DFT (r2SCAN) gives CaNiGe in P4/nmm, tetragonal a c-axis resistivity scaling figure of merit (ρ0λ) of 28.74 10⁻¹⁶ Ω m².
DFT (r2SCAN) predicts that TiPtZn in P-3m1, trigonal has a c-axis resistivity scaling figure of merit (ρ0λ) of 35.67 10⁻¹⁶ Ω m².
DFT (PBEsol) predicts that CoGe2 in I4/mcm, tetragonal has a c-axis resistivity scaling figure of merit (ρ0λ) of 16.27 10⁻¹⁶ Ω m².
DFT (r2SCAN) gives Mg2AuCu3 in R-3m, rhombohedral a c-axis resistivity scaling figure of merit (ρ0λ) of 9.332 10⁻¹⁶ Ω m².
DFT (r2SCAN) predicts that Ta2NbMo3 in R-3m, rhombohedral (in the unit cell of Hf2NbMo3) has a c-axis resistivity scaling figure of merit (ρ0λ) of 13.51 10⁻¹⁶ Ω m².
DFT (PBEsol) predicts that NiCo2SiGe in P-6m2, hexagonal (at 6 GPa) has a c-axis resistivity scaling figure of merit (ρ0λ) of 15.41 10⁻¹⁶ Ω m².
DFT (r2SCAN) predicts that Pd2Si in P4/nmm has a c-axis resistivity scaling figure of merit (ρ0λ) of 36.14 10⁻¹⁶ Ω m² and an energy difference ΔE with respect to the P-62m phase of 63.05 meV atom⁻¹.
DFT (r2SCAN) gives TaW2Ru2 in I4/mmm a c-axis resistivity scaling figure of merit (ρ0λ) of 20.25 10⁻¹⁶ Ω m².
DFT (PBEsol) predicts that Ti2ZrZn3 in P4/mmm, tetragonal (in the unit cell of Ti2NbZn3) has a c-axis resistivity scaling figure of merit (ρ0λ) of 16.51 10⁻¹⁶ Ω m².
DFT (PBEsol) gives TaZnAl in P4/nmm, tetragonal a c-axis resistivity scaling figure of merit (ρ0λ) of 22.17 10⁻¹⁶ Ω m².
DFT (r2SCAN) predicts that ScTaAg in P4/nmm, tetragonal has a c-axis resistivity scaling figure of merit (ρ0λ) of 21.20 10⁻¹⁶ Ω m².
DFT (r2SCAN) predicts that Rh5Sn in R32, rhombohedral has a c-axis resistivity scaling figure of merit (ρ0λ) of 10.03 10⁻¹⁶ Ω m².
BEEF-vdW gives Pd2In in R3m a c-axis resistivity scaling figure of merit (ρ0λ) of 12.45 10⁻¹⁶ Ω m².
DFT (r2SCAN) predicts that Sr2Ir3Cu in R-3m has a c-axis resistivity scaling figure of merit (ρ0λ) of 37.10 10⁻¹⁶ Ω m².
DFT (PBEsol) predicts that AlGa2Ge in P4/mmm, tetragonal has a c-axis resistivity scaling figure of merit (ρ0λ) of 5.790 10⁻¹⁶ Ω m².
DFT (PBEsol) predicts that AgCoB in P4/nmm (on the lattice of MgCoB) has a c-axis resistivity scaling figure of merit (ρ0λ) of 10.28 10⁻¹⁶ Ω m².
DFT (r2SCAN) gives LaCo2B2 in I4/mmm (at 12 GPa) a c-axis resistivity scaling figure of merit (ρ0λ) of 10.36 10⁻¹⁶ Ω m².
DFT (r2SCAN) gives TiCu2Al3 in P4/mmm, tetragonal a c-axis resistivity scaling figure of merit (ρ0λ) of 11.45 10⁻¹⁶ Ω m².
DFT (r2SCAN) predicts that ZrN in R3m has a c-axis resistivity scaling figure of merit (ρ0λ) of 107.5 10⁻¹⁶ Ω m².
DFT (r2SCAN) predicts that Ba2Al3Ge in P-6m2 has a c-axis resistivity scaling figure of merit (ρ0λ) of 130.0 10⁻¹⁶ Ω m².
DFT (r2SCAN) predicts that SrMg2PtZn in I4mm, tetragonal has a c-axis resistivity scaling figure of merit (ρ0λ) of 14.61 10⁻¹⁶ Ω m².
DFT (r2SCAN) predicts that Pd5Sn in R32, rhombohedral has a c-axis resistivity scaling figure of merit (ρ0λ) of 18.35 10⁻¹⁶ Ω m².
DFT (PBEsol) predicts that AlGeS2 in R-3m, rhombohedral (in the unit cell of AlSnS2) has a c-axis resistivity scaling figure of merit (ρ0λ) of 34.56 10⁻¹⁶ Ω m².
DFT (r2SCAN) gives YRu2Sb2 in I4/mmm a c-axis resistivity scaling figure of merit (ρ0λ) of 12.87 10⁻¹⁶ Ω m².